•Ga≡N3 defect near the interface of SiO$_{2}$ on polar-face Al$_{0.25}$Ga$_{0.75}$N, 0.6 Å into the Al0.25Ga0.75N from interface 1, the metal face, (0001), of Al0.25Ga0.75N against SiO2, total charge 0, reaction: among the atoms of Ga• + HF, a step that breaks F-H and forms Al-F and O-H / r²SCAN (remark: one path at one site in one model; a more direct path may be much lower; an end point may not be fully relaxed; a doubtful saddle; no saddle lies above both ends; more than one step, with one saddle converged; the path dips below its end; not checked against measurements) / reverse barrier 1.08 eV
α-quartz SiO2(0001) with 9.7 F per nm², etch step (*O)SiF3 + CH3F(g) → *OCH3 + SiF4(g) (CH3F breaking the last Si-O back bond; once the site has reacted with 1 HF), 1.44 nm² cell / HSE06-D3(BJ)//r²SCAN+rVV10 with a ωB97M-V cluster correction (remark: r2SCAN+rVV10 missed its lab check on barriers; a barrierless path may exist; a higher saddle may lie on the way; other bonds change too; the saddle covers only a later part of the step; the saddle covers only part of the step) / reverse barrier (from the adsorbed products) 3.35 eV
near-interface trivalent germanium (two Ge back bonds, one O back bond), HfO$_{2}$ on Ge(001), 0.4 Å into the Ge from interface 2, the lower (001) face of Ge against HfO2, total charge 0, reaction: among the atoms of Ge-H + HF, a step that breaks Ge-H, O-Hf, Hf-O, O-H and Hf-F and forms Ge-F, Hf-O and H-H / RPBE (remark: one path at one site in one model; a more direct path may be much lower; an end point may not be fully relaxed; may include a change elsewhere in the stack; the climb out of an intermediate well exceeds this barrier; more than one step, with one saddle converged; not checked against measurements) / reverse barrier 0.20 eV
undercoordinated Si atom with three O neighbours near the interface in model 3 of SiO$_{2}$ on Si(001), 3.6 Å into the amorphous SiO2 from interface 2, total charge 0, reaction: Si• + H2O → Si-OH + H / r²SCAN (remark: one path at one site in one model; the bonds that change differ from those named; the products have a lower arrangement; not checked against measurements) / reverse barrier 0.69 eV
As_2O≡Ga• defect near the interface of Al$_{2}$O$_{3}$ on cation-ended In$_{0.5}$Ga$_{0.5}$As(001), 0.5 Å into the In0.5Ga0.5As from interface 2, the lower cation-terminated (001) face of In0.5Ga0.5As against Al2O3, total charge 0, reaction: among the atoms of Ga-H + H′2, a step that breaks In-H and H-H and forms Ga-H, In-O and H-H / r²SCAN (remark: one path at one site in one model; a more direct path may be much lower; not checked against measurements) / reverse barrier 0.72 eV
a Ge dangling bond (backed by two Si and one Ge) near the interface of SiO2 on relaxed Si0.75Ge0.25(001), 0.9 Å into the Si0.75Ge0.25 from interface 1, total charge 0, reaction: Ge-H → bare Ge + H in a nearby bond / RPBE (remark: one path at one site in one model; the products have a lower arrangement; the same calculation in HSE06 missed its lab check) / reverse barrier 0.19 eV / reaction energy (final less initial state) 1.70 eV
near-interface trivalent germanium (two Ge back bonds, one O back bond), Al$_{2}$O$_{3}$ on Ge(001), 0.3 Å into the Ge from interface 2, the lower (001) face of Ge against Al2O3, total charge 0, reaction: Ge-H → H in one of that atom's back bonds / HISS (remark: one path at one site in one model; the bonds that change differ from those named; the products have a lower arrangement; not checked against measurements) / reverse barrier 0.45 eV / reaction energy (final less initial state) 0.90 eV
Si$_{0.5}$Ge$_{0.5}$(100)-2×1 with one H saturating the dangling bond of each dimer atom, etch step H2O2(g) → H2O (near the surface, with no covalent bond to it) + O (on the site's neighbour Ge and a further Ge), with the surface's Ge-Ge parted (the first reaction of H2O2 near the Si-Ge back bond of (*Ge)(*GeH)(*Si)SiH), near the site: one Ge that starts bonded to Si at 2.40, Ge at 2.43, Ge at 2.45 and Ge at 2.45 Å, 1.22 nm² cell / r²SCAN+rVV10 (remark: this method missed its lab check on barriers; a structure isn't fully relaxed; another bond may react more easily; one random arrangement of the alloy) / reverse barrier 1.88 eV
hydroxylated anatase TiO$_{2}$(001), with 4.7 terminal OH per nm², etch step *Ti + *OH + HI(g) → *Ti-I + H2O(g) (HI turning OH into H2O), 1.28 nm^2 surface supercell / rev-vdW-DF2//r²SCAN+rVV10 (remark: not checked against measurements; a barrierless path may exist; a higher saddle may lie on the way; the saddle covers only a later part of the step; the saddle covers only part of the step; the saddle may be that of another motion) / reverse barrier (from the adsorbed products) 0.33 eV
H-covered AlN(0001), reaction H2O(g) + H* → OH* + H2(g) (exchange with a surface group; the molecule's H atom bonds to the surface group's H atom, and the rest of the molecule stays on the surface) at a surface Al atom, H on three top atoms in four, 1.00 nm² cell / HSE06-D3(BJ)//r²SCAN+rVV10 (remark: not checked against measurements; a higher saddle may lie on the way; the saddle covers only a later part of the step; the saddle covers only part of the step; the saddle may be that of another motion) / reverse barrier (from the adsorbed products) 0.09 eV
hydroxylated bixbyite In2O3(111), with 3.4 bridging OH per nm², reaction O-H* + SiCl4 → O-SiCl3* + HCl (first ligand exchange), 1.78 nm² cell / rev-vdW-DF2//r²SCAN+rVV10 (remark: r2SCAN+rVV10 missed its lab check on barriers; a barrierless path may exist; a higher saddle may lie on the way; the saddle covers only a later part of the step; the saddle covers only part of the step) / reverse barrier (from the adsorbed products) 0.01 eV
Si• with Ge, O and Si back bonds near the interface of HfO$_{2}$/SiO$_{2}$ on Si$_{0.75}$Ge$_{0.25}$(001) coherently strained to Si, 0.6 Å into the Si0.75Ge0.25 from interface 1, the upper (001) face of Si0.75Ge0.25 against SiO2, total charge 0, reaction: Si-H + H2S → Si-SH + H2 / HSE06 (remark: one path at one site in one model; an end point may not be fully relaxed; the products have a lower arrangement; not checked against measurements) / reverse barrier 2.34 eV
Ge(111), with one H on each top Ge atom, etch step (*Ge)SiHCl2 + H(g) → *Ge• + SiH2Cl2(g) (H• breaking the last Si-Ge back bond, from the Si side), 1.25 nm² cell / HSE06-D3(BJ)//r²SCAN+rVV10 (remark: this method missed its lab check on barriers; any barrier to the etchant's arrival is left out; its electronic state is in doubt; semilocal DFT tends to lower or remove radicals' barriers; the saddle covers only a later part of the step; the saddle covers only part of the step) / reverse barrier (from the adsorbed products) 0.47 eV
amorphous Si$_{2}$N$_{2}$O with 1.7 × 10¹⁴ NH$_{2}$/cm², 3.4 × 10¹⁴ OH/cm² and 3.4 × 10¹⁴ NH/cm², etch step (*N)(*O)2Si(NH2) + HF(g) + NH3(g) → (*N)(*O)SiF(NH2) + *OH + NH3(g) (HF breaking the Si-O back bond, with NH3 as the proton's relay), fourfold-coordinated Si, initially 1.63/1.64 Å from its O neighbors and 1.71/1.72 Å from its N neighbors, 1.63 Å bond dissociates, 1.18 nm² simulation cell / rev-vdW-DF2//r²SCAN+rVV10 (remark: r2SCAN+rVV10 missed its lab check on barriers; a higher saddle may lie on the way; its edge-sharing tetrahedra may be unusually reactive; one patch of a glass that a learned potential made; one site of one small amorphous model; the saddle covers only a later part of the step; the saddle covers only part of the step; the surface is metastable, as it has a lower form) / reverse barrier (from the adsorbed products) 0.62 eV
pristine amorphous HfO$_{2}$ surface, etch step *HfBr3 + HBr(g) → *HfBr3-Br + H (on 1 O), where Br is shared with Hf and Hf (HBr splitting its H-Br bond; once the site has reacted with 3 HBr), 1.19 nm^2 surface supercell / ωB97M-V//r²SCAN+rVV10 (remark: not checked against measurements; a higher saddle may lie on the way; a lower path may exist; a surface atom is also pulled from its site; one patch of a glass that a learned potential made; other bonds change too; the product isn't quite the equation's; the saddle covers only a later part of the step; the saddle covers only part of the step; the saddle may be that of another motion) / reverse barrier 0.82 eV
InN(0001) with H background coverage around the reaction site, reaction NH2* + H* → NH3(g) (recombinative desorption) at two neighbouring top atoms (In-NH2 and In-H), θ(H) = 3/4, in-plane cell area 1.30 nm² / RPBE//r²SCAN+rVV10 (remark: r2SCAN+rVV10 missed its lab check on barriers; a structure isn't fully relaxed; its electronic state is in doubt; the surface rearranged as it relaxed) / reverse barrier (from the adsorbed products) 1.41 eV / overall barrier (largest rise from any state to a later one, desorption included) 1.10 eV